1. ZrTa$_2$W$_3$ (space group P2/m): DFT-HSE06 theoretical band gap E$_g$ 0.00 eV
2. YAgSeS (space group Cm): DFT-HSE06 maximum zone-centre phonon frequency ω$_{max}$ of the modelled cell 273.4 cm-1, energy relative to the composition-weighted average of YAgS$_2$ and YAgSe$_2$ in their C2/m forms 9.219 meV per atom